HSE06 run on an O vacancy in a stack of monoclinic HfO2(010) between TiN(001) electrodes with 3.7 more O per nm², 2.0 Å from the electrode's outer plane at interface 2, at a site bonded to 2 Hf + 1 Ti, 9.4×10¹³ per cm² (remark: one site in one model; the defect moves or rebonds away from this site; includes another atom's leaving its site) finished: number of Bader electrons that the electrode gains from the defect = 1.14